{"formula": "CrCu2S4", "sg": "No. 111", "case": "2D slab, 2 layers", "xc": "mTASK", "theoretical smallest direct gap [eV]": 0.811}
{"formula": "K4ICl3", "sg": "No. 221", "xc": "AM05", "volume [Å³/atom]": 36}
{"formula": "CdZn2MgSSeTe2", "sg": "No. 1", "xc": "MN15", "remark": "doubtful: it includes the strain energy of another functional's geometry", "energy of mixing from Zn2Cd2SSeTe2 and Mg2Zn2SSeTe2 in the P-4 structure [meV/atom]": -1.750}
{"formula": "(010)-oriented HgCdMgS3 surface", "sg": "No. 44", "case": "10.3 Å film", "xc": "MS-PBEl", "theoretical band gap [eV]": 1.7}
{"formula": "IrFeO4", "sg": "No. 109", "case": "Co_Fe defect, 1 in 4", "xc": "r2SCAN meta-GGA", "lattice constant a [Å]": 6.210, "lattice constant c [Å]": 6.017, "mean distance from the doped site to its 6 nearest neighbours [Å]": 1.899, "change in volume per atom [%]": -0.261}
{"formula": "MgP4", "sg": "P-1", "case": "Te substituting for P (4-fold site), 1 in 24", "xc": "HSE06 hybrid DFT", "theoretical widest gap near the Fermi level [eV]": 0.802, "theoretical gap between filled and empty levels [eV]": 0.000}
{"formula": "Sc3YCNS2", "sg": "No. 12", "xc": "HSE06 hybrid DFT", "volume [Å³/atom]": 16}
{"formula": "(010)-oriented Cr2Y2C3 surface", "sg": "No. 12", "case": "6.7 Å film", "xc": "DFT (PBEsol)", "density of states within about 0.2 eV of the Fermi level [states/eV per atom]": 0.670}
{"formula": "Al2PAs", "sg": "No. 5", "case": "neutral Vac_P defect (site 1 of 3), 36-atom cell", "xc": "BLYP+D3", "remark": "doubtful", "net spin moment of the cell [μB]": 0.333, "largest spin moment on one atom [μB]": 0.070}
{"formula": "(010)-oriented Cu4Ru2La3 surface", "sg": "No. 12", "case": "8.4 Å film", "xc": "r²SCAN+SOC", "density of states within about 0.2 eV of the Fermi level [states/eV per atom]": 0.374}
{"formula": "NiMgN", "sg": "No. 123", "xc": "r2SCAN meta-GGA", "lowest optical phonon at the zone centre (negative if imaginary) [cm⁻¹]": 232.5}
{"formula": "Fe3Ni", "sg": "Immm", "case": "(010) surface, 9.8 Å film", "xc": "PET-OMat-S (machine-learned potential)", "surface energy [J/m2]": 2.2}